Calculated properties

Crystal  Symmetry  Case  Theory  Calculated band gap [eV]
cadmium mercury zinc sulfide Cd<sub>2</sub>HgZnS<sub>4</sub>  R3m  +1% [1-100] uniaxial strain  DFT-PBEsol  0.5